Calculations on interstitial Hf in monoclinic HfO2 (P21/c) (charge 0) with r2SCAN yield a Bader atomic charge at a single Hf site (distance to defect centre: 2.8 Å) of 2.37 e, a Bader atomic charge at a single Hf site (distance to defect centre: 3.0 Å) of 2.58 e, a Bader atomic charge at a single O site (distance to defect centre: 3.0 Å) of -1.37 e, a Bader atomic charge at a single Hf site (distance to defect centre: 3.2 Å) of 2.58 e, a Bader atomic charge at a single O site (distance to defect centre: 3.2 Å) of -1.36 e and a Bader atomic charge at a single O site (distance to defect centre: 3.3 Å) of -1.37 e.